| formula | system | method | remark | result |
|---|---|---|---|---|
| C54 TiSi2(001) / one sheet of graphene / bcc Mo(110) junction | listed from the bottom up, matched at 7:28:21 surface cells, strained by up to 2.9%, each crystal's close-packed rows turned from the last one's by 7° then 4°, with a the shortest axis and c the longest, taking the sheet's zigzag rows | r2SCAN+rVV10 | an idealized interface | net Bader charge on the lower TiSi2 per unit interface area 1.1 e/nm²; net Bader charge per area of the graphene -4.6 e/nm²; net sheet charge density of the upper Mo (Bader partitioning) 3.5 e/nm² |
| C54 TiSi2(001) / 4 atomic planes of bcc Ta(110) / bcc Mo(110) junction | listed from the bottom up, matched at 6:15:16 surface cells, strained by up to 4%, each crystal's close-packed rows turned from the last one's by 1° then 0°, with a the shortest axis and c the longest | r²SCAN | an idealized interface | net Bader charge on the lower TiSi2 per unit interface area -2.4 e/nm²; Bader charge per area on the Ta (positive = electron loss) 4.6 e/nm²; net sheet charge density of the upper Mo (Bader partitioning) -2.1 e/nm² |
| C54 TiSi2(001) / 7 atomic planes of N-terminated rock-salt TiN(111) / bcc Mo(110) junction | listed from the bottom up, matched at 7:18:20 surface cells, strained by up to 3.1%, each crystal's close-packed rows turned from the last one's by 15° then 0°, with a the shortest axis and c the longest | r²SCAN | an idealized interface; a lower structure may exist | net Bader charge on the lower TiSi2 per unit interface area 13.2 e/nm²; Bader charge transfer per unit area, TiN (positive when the TiN donates electrons) -23.0 e/nm²; net sheet charge density of the upper Mo (Bader partitioning) 9.9 e/nm² |
| C54 TiSi2(001) / 4 atomic planes of hcp Ru(0001) / C54 TiSi2(001) junction | listed from the bottom up, matched at 1:3:1 surface cells, strained by up to 1.4%, close-packed rows parallel, with a the shortest axis and c the longest | r²SCAN | an idealized interface | net Bader charge on the lower TiSi2 per unit interface area 5.2 e/nm²; Bader charge per area on the Ru (positive = electron loss) -10.5 e/nm²; net charge per unit area of the upper TiSi2 from Bader analysis 5.2 e/nm² |